Simulation summary

## Ta4Pt (P-1)
PET-MAD-S 1.6 (machine-learned potential) results
bulk modulus: 179 GPa

## TiV3 (P4/nmm, No. 129)
MEAM (force field) results
bulk modulus: 146 GPa